Cu2Al5 (R-3m) | SCAN+rVV10 | DOS within ~0.2 eV of E_F 0.324 states/eV per atom
K2Al2Se3S (Pm), on the lattice of Rb2Al2Se3S | DFT-PBEsol | mean nearest-neighbour (NN) spacing 2.581 Å | average distance from the K site to its 12 nearest neighbors 3.828 Å